Calculated properties

HSE06 on r2SCAN geometries run on low-density a-InGaZnO4 (ρ = 5.53 g/cm³), O atom (bonded to 2 In and 1 Zn; to 3 In without the defect; 2.53 Å from the defect) at interstitial H (charge +1; as a hydroxyl; nearest metals Zn at 2.5 Å, In at 2.6 Å, In at 2.6 Å, In at 2.7 Å and Ga at 2.9 Å) (remark: such values missed their lab check; a learned potential made the glass) finished: quadrupole coupling C_Q of ¹⁷O = 4.10 MHz